First-principles data

Within r²SCAN, the La2NiPd3Ga2(10-11) surface [P3m1, no. 156] (top layer a half layer of Ga, then La) is found to have an average surface formation energy of 1.27 J/m^2 and an average tensile surface stress (τ11 + τ22)/2 of 1.0 N/m.
the Cs9Tl4O3(110) surface [I23, no. 197] (top layer Cs, then Cs, O (out of CsO) and 2 Cs and, on the other side, top layer Cs (out of CsO), then Tl, Cs, TlO and Cs2Tl4) was studied in r²SCAN, where its average surface formation energy equals 0.20 J/m^2 and its average tensile surface stress (τ11 + τ22)/2 equals 0.1 N/m.
Within r²SCAN, the Ca2RhCuIn(011) surface [Imm2, no. 44] (top layer Cu, then Ca and, on the other side, top layer In, then Rh) is found to have an average surface formation energy of 0.90 J/m^2 and an average tensile surface stress (τ11 + τ22)/2 of 0.7 N/m.
The (11-20) surface of Ir3S8 [R-3] (ending in IrS2 over S and, on the other side, ending in S over S and Ir2S2) was studied in r²SCAN, where its average surface formation energy equals 0.97 J/m^2 and its average tensile surface stress (τ11 + τ22)/2 equals 1.1 N/m.
Within r²SCAN, the SrTe3O8(100) surface [P4_2/m, no. 84] (top layer a half layer of O, then Te and, on the other side, top layer a half layer of O, then O and 2 O) is found to have an average surface formation energy of 0.72 J/m^2, a filled surface-state level above Ev of 0.57 eV, a depth of empty surface states below the conduction band minimum of 0.47 eV and an average tensile surface stress (τ11 + τ22)/2 of 0.4 N/m.
Within r2SCAN+rVV10, the In5SnSb3Te(010) surface [P1, no. 1] (top layer In, then Te and, on the other side, top layer Sn, then In) is found to have an average surface formation energy of 0.65 J/m^2 and an average tensile surface stress (τ11 + τ22)/2 of 1.1 N/m.
Within r²SCAN, the Co6Al5Si(001) surface [Cmmm, no. 65] (top layer 3 Co, then Al2Si and, on the other side, top layer 3 Al, then 3 Co) is found to have an average surface formation energy of 2.75 J/m^2 and an average tensile surface stress (τ11 + τ22)/2 of 3.3 N/m.
Within r²SCAN, the Y6Pt13Ga4(100) surface [Im-3m, no. 229] (top layer 4 Pt, then Y and, on the other side, top layer Y4Pt5, then 4 Pt) is found to have an average surface formation energy of 1.55 J/m^2 and an average tensile surface stress (τ11 + τ22)/2 of 0.8 N/m.
Within r²SCAN, the half-Heusler MnNiSb(100) surface [F-43m, no. 216] (top layer Ni, then MnSb and, on the other side, top layer MnSb, then Ni) is found to have an average surface formation energy of 1.47 J/m^2 and an average tensile surface stress (τ11 + τ22)/2 of 0.7 N/m.
Within r²SCAN, the TbMn4Al8(110) surface [I4/mmm, no. 139] (top layer 2 Mn, then 2 Al and, on the other side, top layer 2 Al, then 2 Al and TbMn2) is found to have an average surface formation energy of 1.76 J/m^2 and an average tensile surface stress (τ11 + τ22)/2 of 0.7 N/m.
the NiRhF6(0001) surface [R-3, no. 148] (top layer Ni, then 3 F and, on the other side, top layer 3 F, then Rh) was studied in r²SCAN, where its average surface formation energy equals 0.74 J/m^2 and its average tensile surface stress (τ11 + τ22)/2 equals -1.7 N/m.
Within r²SCAN, the Ba3InGaSn2(101) surface [Imm2, no. 44] (top layer Ba, then Sn, Ba, Sn, Ba and Ga and, on the other side, top layer In, then Ga) is found to have an average surface formation energy of 0.68 J/m^2 and an average tensile surface stress (τ11 + τ22)/2 of 0.6 N/m.
the Mo2SbS2(001) surface [P2_1/m, no. 11] (top layer S, then Sb and, on the other side, top layer Mo, then S) was studied in r²SCAN, where its average surface formation energy equals 1.10 J/m^2 and its average tensile surface stress (τ11 + τ22)/2 equals -0.3 N/m.
the TmCo3B2(10-10) surface [P6/mmm, no. 191] (top layer B, then 2 Co and, on the other side, top layer TmCo, then B) was studied in r²SCAN, where its average surface formation energy equals 2.65 J/m^2 and its average tensile surface stress (τ11 + τ22)/2 equals 0.4 N/m.
Within r²SCAN, the (0001) surface of LaAuGe [P63mc] (ending in Au over Ge and, on the other side, ending in La over Ge) is found to have an average surface formation energy of 1.46 J/m^2 and an average tensile surface stress (τ11 + τ22)/2 of 1.1 N/m.
Within r²SCAN, the FeTa3S6(0001) surface [P6_322, no. 182] (top layer Fe, then 3 S and, on the other side, top layer 3 S, then 3 Ta) is found to have an average surface formation energy of 0.68 J/m^2 and an average tensile surface stress (τ11 + τ22)/2 of -0.4 N/m.
Within r²SCAN, the La3Pd2ZnIn3(0001) surface [P-62m, no. 189] (top layer La3Zn, then Pd2In3 and, on the other side, top layer Pd2In3, then La3Zn) is found to have an average surface formation energy of 1.18 J/m^2 and an average tensile surface stress (τ11 + τ22)/2 of 0.8 N/m.
the CaMg2Ni9(10-11) surface [R-3m, no. 166] (top layer Ca, then Ni and, on the other side, top layer Ni, then Mg) was studied in r²SCAN, where its average surface formation energy equals 1.76 J/m^2 and its average tensile surface stress (τ11 + τ22)/2 equals 1.5 N/m.
Within r²SCAN, the Gd4Zr3O12(21-3) surface [P1, no. 1] (top layer Gd4Zr3O9, then 3 O and, on the other side, top layer 3 O, then Gd4Zr3O9) is found to have an average surface formation energy of 1.28 J/m^2, a filled surface-state level above Ev of 0.40 eV and an average tensile surface stress (τ11 + τ22)/2 of 1.0 N/m.
the CaPt2Si2(101) surface [P4/nmm, no. 129] (top layer 2 Ca, then PtSi and, on the other side, top layer PtSi, then PtSi and PtSi) was studied in r²SCAN, where its average surface formation energy equals 1.21 J/m^2 and its average tensile surface stress (τ11 + τ22)/2 equals 1.2 N/m.
the Ba5Ga5Sn(10-10) surface [P-6m2, no. 187] (top layer 2 Ba, then 2 Ga and, on the other side, top layer Ga, then Ba2Sn) was studied in r²SCAN, where its average surface formation energy equals 0.66 J/m^2 and its average tensile surface stress (τ11 + τ22)/2 equals 0.2 N/m.
The (100) surface of Np [Pnma] (ending in half a plane of Np over Np and, on the other side, ending in half a plane of Np over Np and Np) was studied in r²SCAN, where its average surface formation energy equals 2.33 J/m^2 and its average tensile surface stress (τ11 + τ22)/2 equals 3.5 N/m.
Within r²SCAN, the Nb4FeSi(001) surface [P4/mcc, no. 124] (top layer FeSi, then 4 Nb and, on the other side, top layer 4 Nb, then FeSi) is found to have an average surface formation energy of 2.55 J/m^2 and an average tensile surface stress (τ11 + τ22)/2 of 2.2 N/m.
The (331) surface of Nd2Pt2O7 [Fd-3m] (ending in O over 2 Pt (out of NdPt3), O and O and, on the other side, ending in 2 O over NdPt (out of NdPt3) and 2 O) was studied in r²SCAN, where its average surface formation energy equals 1.52 J/m^2 and its average tensile surface stress (τ11 + τ22)/2 equals 1.5 N/m.
the Mg2TiRh5B2(110) surface [P4/mbm, no. 127] (top layer B, then MgRh2 and, on the other side, top layer 2 Rh, then Mg2Rh2B2) was studied in r²SCAN, where its average surface formation energy equals 2.25 J/m^2 and its average tensile surface stress (τ11 + τ22)/2 equals 0.8 N/m.
the Zr5MnSb3(0001) surface [P-62m, no. 189] (top layer 2 Zr, then Mn and, on the other side, top layer Zr3Sb3, then 2 Zr) was studied in r²SCAN, where its average surface formation energy equals 1.30 J/m^2 and its average tensile surface stress (τ11 + τ22)/2 equals 1.8 N/m.
Within r²SCAN, the LaMgPt(0001) surface [P-62m, no. 189] (top layer Mg3Pt2, then La3Pt and, on the other side, top layer La3Pt, then Mg3Pt2) is found to have an average surface formation energy of 1.09 J/m^2 and an average tensile surface stress (τ11 + τ22)/2 of 1.1 N/m.
the La6Ni6P17(211) surface [I-43m, no. 217] (top layer 2 P, then La and, on the other side, top layer 2 La, then Ni2P) was studied in r²SCAN, where its average surface formation energy equals 1.22 J/m^2 and its average tensile surface stress (τ11 + τ22)/2 equals 0.9 N/m.
The (001) surface of HfZr3N [Pmn21] (ending in N over HfZr3 and, on the other side, ending in HfZr3 over N) was studied in r²SCAN, where its average surface formation energy equals 2.07 J/m^2 and its average tensile surface stress (τ11 + τ22)/2 equals 1.1 N/m.
Within r²SCAN, the double perovskite LiLa2IrO6(011) surface (top layer O, then La and, on the other side, top layer 2 Li, then O) is found to have an average surface formation energy of 0.98 J/m^2 and an average tensile surface stress (τ11 + τ22)/2 of 0.0 N/m.
Within r2SCAN+rVV10, the La3TiSb5(0001) surface [P6_3/mcm, no. 193] (top layer La3Sb3, then TiSb2 and, on the other side, top layer TiSb2, then La3Sb3) is found to have an average surface formation energy of 1.07 J/m^2 and an average tensile surface stress (τ11 + τ22)/2 of 0.1 N/m.
the La3PdAg2In3(0001) surface [P-62m, no. 189] (top layer La3Pd, then Ag2In3 and, on the other side, top layer Ag2In3, then La3Pd) was studied in r²SCAN, where its average surface formation energy equals 1.14 J/m^2 and its average tensile surface stress (τ11 + τ22)/2 equals 0.8 N/m.